{"formula": "spinel ZnCo2O4", "case": "partner: Pd(001)", "xc": "r2SCAN", "r2SCAN work of adhesion to Pd(001) [J/m2]": 1.68}